First-principles data

At the hybrid DFT (HSE06) level, B2NP [P3m1] shows a calculated lowest direct bandgap of 1.827 eV.
At the TPSS level, ordered AlP₀.₆As₀.₄ [R3m, no. 160] shows a calculated lowest direct bandgap of 2.350 eV.
At the PBE0 level, Ge₂SiN₄ [R3m, no. 160] shows a calculated lowest direct bandgap of 3.869 eV.
According to PBE0@PBE, a sheet of HgCl2 has a calculated lowest direct bandgap of 4.618 eV.
According to hybrid DFT (HSE06), BaSrHfZrO6 [Pmmm] (on the lattice of BaSrHfTiO6) has a calculated lowest direct bandgap of 5.138 eV.
At the DFT (PBE) level, ZnTeO4 [F-43m] shows a calculated lowest direct bandgap of 1.730 eV.
According to LAK, ordered Ta₀.₅Nb₀.₅N [Pc, no. 7] has a calculated lowest direct bandgap of 1.064 eV.
According to DFT (r2SCAN), lutetium scandium tantalum oxide (LuScTa₂O₈) [Cm, no. 8] (-3% strain along [100], no Poisson relaxation) has a calculated lowest direct bandgap of 4.435 eV.